formula  space group  theory  result
RbGeCl3  Pm-3m  r²SCAN+rVV10  total magnetic moment per atom 0.00 μB/atom
LaSiTe$_3$  R-3, no. 148  HSE06  theoretical E$_g$ 1.66 eV
Y$_2$Pt$_3$Si  Pc, no. 7  r²SCAN  spin polarization of the current (negative for minority spin) 0.0 %
Ra2MgCl6  Fm-3m  r²SCAN0  theoretical direct gap E$_g$^dir 7.01 eV; ρ 4.81 g/cm3; signed distance to the hull of all other phases (positive above) 25 meV atom⁻¹